Simulation summary

| compound | system | theory | remark | result |
|---|---|---|---|---|
| theta-alumina | nearest-neighbor V(Al)–H(i) pair, charge -1, spin 1/2, on the Al site with 4 O at a mean 1.77 Å, about Cs symmetry, nucleus: Al with 4 O at 1.75 to 1.80 Å, 3.13 Å from the atom with the most spin, mean of 2 alike | r2SCAN on HSE06 geometries | the isotropic part lacks core polarization | a_iso(²⁷Al) -1.16 MHz; b(²⁷Al) = (A∥ − A_iso)/2 0.56 MHz |
| A-type lanthanum oxide | Zn(La) center, charge 0, spin 1/2, about Cs symmetry, nucleus: La with 7 O at 2.34 to 2.79 Å, 2.75 Å from the atom with the most spin, mean of 2 alike | DD-PBE0 on HSE06 geometries | a lower, rearranged state exists; the isotropic part lacks core polarization | isotropic hyperfine constant a_iso of ¹³⁹La -14.6 MHz; lanthanum-139 axial hyperfine parameter b (with A∥ = a + 2b) -1.04 MHz |
| O vacancy near the interface of SiO2 on Si3N4 (model 2) | at a depth of 3.2 Å in amorphous SiO2 from interface 1, 2-fold coordinated by Si | hybrid DFT (HSE06) | one site in one model; this method missed its lab check | 0/-1 trap level above the valence band edge of amorphous SiO2 6.73 eV; energy from the 0/-1 transition level up to the amorphous SiO2 CBM 0.74 eV |
| bilayer of BiTeBr (Te-Bi-Br from the bottom) on BiTeBr (Br-Bi-Te from the bottom) in AcB AcB stacking | stacking listed bottom to top, anions in uppercase | DFT (LDA) | not checked against measurements | relative energy with respect to AcB CbA stacking -37.20 meV per unit cell; vertical distance between the nearest atomic planes of adjacent layers 2.827 Å; in-plane rigid-layer mode frequency 19.6 cm^-1; rigid-layer breathing mode frequency 26.5 cm^-1 |